Q: What does DD-PBE0 on HSE06 geometries give for interstitial Cu in monoclinic HfO2 in P21/c (charge 0, spin 1/2, about C1 symmetry, nucleus: Hf with 7 O at 2.08 to 2.30 Å and 1 Cu at 2.57 Å, 2.57 Å from the atom with the most spin) (remark: hardly checked against measurements for such a metal; this charge is never the stable one; the orbital term is left out, and may be large; the isotropic part lacks core polarization)?
A: The isotropic hyperfine coupling constant of ¹⁷⁷Hf is 25.5 MHz and the ¹⁷⁷Hf anisotropic hyperfine parameter b (A∥ = a + 2b) is 8.16 MHz.